DFT results

(100) Pb3O4 surface (space group Pbam, No. 55), 17.0 Å slab / DFT-LDA / ionisation energy: 6.52 eV
MgBe2S3 (space group Cc) / evGW0@PBEsol / theoretical band gap Eg: 4.40 eV
MnCrAlO4 (space group Imma), neutral Cr-on-Al antisite, 28-atom cell / HSE06 hybrid DFT / theoretical largest energy gap near the Fermi level: 3.769 eV / theoretical HOMO-LUMO gap: 3.769 eV / M_tot per cell: 5 μB / maximum site-projected spin moment: 4.211 μB
Ni3Sb (space group Pm-3n), neutral N interstitial, 32-atom cell / DFT (PBEsol) / N(E) within ~0.4 eV of EF: 0.870 states/eV per atom
(100) La3Cu2Sn2 surface (space group Immm, No. 71), 4.4 Å slab / DFT (PBEsol) / N(E) within ~0.2 eV of EF: 0.925 states/eV per atom / spin polarisation of the electronic states near the Fermi level: 21.38 % / maximum site-projected spin moment: 0.037 μB
(100) Mg7InSn2 surface (space group I4/mmm, No. 139), 9.6 Å slab / PET-OMat-S (machine-learned potential) / γ_surf: 0.52 J/m2
Fe3Co2Ni (space group P4mm, No. 99) / PBEsol+DMFT / largest long-lived d-shell local moment in the paramagnetic state: 1.780 μB / largest instantaneous d-shell moment m_inst: 2.371 μB / QP mass enhancement: 2.880
Ag2TlAsS4 (space group I222, No. 23) / rSCAN / theoretical lowest direct bandgap: 1.137 eV